Computed values

Q: What does DFT (PBE) give for a Sr atom occupying a K lattice site in KAu$_5$ (#191) (1 in 6)?
A: The substitutional energy is -1.37 eV.